Computed values

- (101)-oriented alpha-cristobalite SiO2 with 4.9 Q3 Si-OH surface sites per nm², band of the antisymmetric C-H stretch of CH3 bonded to N (the higher in wavenumber of 2 such; 3 modes per cell) at the reacting site before the step O-Hf(C5H5)(NMe2)2* → O-HfH(C5H5)(NMe2)* + MeN=CH2 (earlier: HfCp(NMe2)3 binds at O-H and loses NMe2 as HNMe2), 1.6 nm² supercell: GGA-PBEsol average interatomic distance in the bonds that stretch 1.103 Å